Calculated properties

Si(100)-(2×1), with one F on each dimer atom, etch step (*Si)2(*SiF)SiF + F(g) → (*Si)2SiF2 + *SiF• (F• breaking the Si-Si dimer bond; biaxially strained by +2%), 1.23 nm² cell | HSE06-D3(BJ)//r2SCAN+rVV10 with a CCSD(T) cluster correction (remark: not checked against measurements) | reaction energy from the separated reactants to the product: -3.97 eV
reaction Ta((CH3)3CN)(N(CH3)2)3(NH)* → Ta((CH3)3CN)(N(CH3)2)2(NH)* + N(CH3)2* on N-terminated ε-TaN(10-11) | r2SCAN+rVV10//rev-vdW-DF2 (remark: this method puts whole depositions too far uphill) | ΔEr (each adsorbed species calculated separately): -1.45 eV
F-terminated bixbyite Y2O3(111) (3.1 F nm⁻²), ligand transfer F* + HCl → Cl* + HF, which hands Cl to a top Y atom (originally bonded to 3 O and 3 F), surface area of 1.94 nm² per cell | RPBE//r2SCAN+rVV10 (remark: not checked against measurements; the ligand ends on another atom) | reaction energy ΔE = E(separated products) − E(separated reactants): -0.19 eV
LaF3 surface with (0001) orientation, ligand transfer F* + BCl3 → Cl* + BFCl2, which hands Cl to a top La atom (originally bonded to 9 F; already with 2 Cl in place of as many F), surface area of 1.33 nm² per cell | ωB97M-V//r2SCAN+rVV10 (remark: not checked against measurements; other bonds change too) | reaction energy from the most strongly bound state found to the separated products: 1.25 eV
SiClF3(ads) → SiF3(ads) + Cl(ads) on clean Si-terminated ZrSi2(021), axes c < a < b | optB88-vdW//rev-vdW-DF2 (remark: not checked against measurements) | ΔEr (each adsorbed species calculated separately): -1.44 eV
reaction W((CH3)3CN)2(N(CH3)2)2* → W((CH3)3CN)2(CH3NCH2)(N(CH3)2)* + H* on Si-terminated tetragonal WSi2(112) | optB88-vdW//rev-vdW-DF2 (remark: this method puts whole depositions too far uphill) | ΔEr (each adsorbed species calculated separately): -0.01 eV
otherwise H-covered Ge(001)-2×1, reaction CH3* + H* → CH4(g) (recombinative desorption) at neighbouring atoms of two dimers in one row (Ge-CH3 and Sn-H), 2.56 nm² cell | RPBE//r2SCAN+rVV10 (remark: not checked against measurements) | reaction energy to the separated products: 0.17 eV | energy of reaction to the adsorbed products (desorption not included): 0.24 eV | desorption energy E_des (gaseous product): -0.07 eV
reaction AlH(iPr-amd)* → AlH* + iPr-amd* on Al/Cu-terminated θ-CuAl2(101), iPr-amd: N,N'-diisopropylacetamidinate | optB88-vdW//rev-vdW-DF2 (remark: this method puts whole depositions too far uphill) | ΔEr (each adsorbed species calculated separately): 0.48 eV
loss of one F atom from adsorbed PtF5 to the Pt(111) surface, leaving PtF4* and F* | RPBE//rev-vdW-DF2 (remark: this method puts whole depositions too far uphill) | ΔEr (each adsorbed species calculated separately): -0.43 eV
hydroxylated (0001) surface of α-quartz SiO2 with 9.7 geminal Si-OH groups per nm², etch step (*O)SiF3 + HCl(g) + NH3(g) → *OH + NH3(g) + SiClF3(g) (HCl breaking the last Si-O back bond, with NH3 as the proton's relay; once the site has reacted with 1 HF), simulation cell of 1.44 nm² | HSE06-D3(BJ)//r2SCAN+rVV10 with a ωB97M-V cluster correction (remark: not checked against measurements) | reaction energy ΔEr (free reactants → free products): 0.35 eV | energy of the adsorbed products relative to the separated reactants: -0.08 eV | total desorption energy of the two gaseous products: 0.44 eV
fluorinated wurtzite ZnO(0001), with 5.6 bridging F per nm², etch step *ZnF + *O + HF(g) + HF(g) → *ZnF-F + *O-H + HF(g), where F is shared with Zn and Zn (HF splitting its H-F bond over ZnF and O, with a second HF as the proton's relay), at a site with one O that starts bonded to Zn at 1.95, Zn at 2.01, Zn at 2.04 and Zn at 2.05 Å, 1.08 nm² cell | RPBE//r2SCAN+rVV10 (remark: not checked against measurements; the polar slab has an unscreened field) | reaction energy ΔEr (free reactants → free products): -0.22 eV
amorphous hydrogenated silicon carbide (a-SiC:H) containing 42 at.% hydrogen (Si40C44H60 model), reaction Si-Si + HBr → Si-Br + H-Si of one molecule with one Si-Si bond, lowest obtained in a survey of bonds of the same type | r2SCAN+rVV10 (remark: this method missed its lab check on reaction energies; the glass is a bond-switching model) | ΔrE relative to the infinitely separated molecule and glass, negative if exoergic: -0.41 eV
decomposition of Co(CO)(NO)* to Co(NO)* + CO* on O-covered Al/Co-terminated CoAl(110) at 11.0 O/nm², in-plane cell area 0.91 nm² | RPBE//rev-vdW-DF2 (remark: this method puts whole depositions too far uphill; the surface itself rearranges; may include the slab's own magnetism; the layer rearranges into a higher form than its reference, and a lower one may exist) | ΔEr (each adsorbed species calculated separately): -0.88 eV
fluorinated α-Al2O3(0001) with 15.3 F/nm², ligand transfer F* + TiCl4 → Cl* + TiFCl3, which hands Cl to a top Al atom (originally bonded to 3 O and 3 F; already with 1 Cl in place of as many F), surface area of 1.37 nm² per cell | HSE06-D3(BJ)//r2SCAN+rVV10 (remark: not checked against measurements; a surface atom is also pulled from its site; the product has a lower form) | reaction energy ΔE = E(separated products) − E(separated reactants): 2.24 eV | desorption energy of the product molecule: 0.74 eV
reaction Ni(EtCp)* → Ni(cyclo[C(CHCH3)CHCHCHCH])* + H* on Al-terminated Ni2Al3(10-11) | optB88-vdW//rev-vdW-DF2 (remark: this method puts whole depositions too far uphill) | ΔEr (each adsorbed species calculated separately): -0.21 eV
otherwise unpassivated InN(10-10) surface, reaction In(CH3)2* + H* → InCH3* + CH4(g) (elimination from an adsorbed fragment; the group's CH3 leaves with the other site's H) at two bonded surface atoms (In-H and N-In(CH3)2), A = 1.61 nm² per surface cell | HSE06-D3(BJ)//r2SCAN+rVV10 (remark: not checked against measurements; the initial surface has a lower form; the surface rearranged as it relaxed) | reaction energy to the separated products: 0.08 eV | energy of reaction to the adsorbed products (desorption not included): -0.21 eV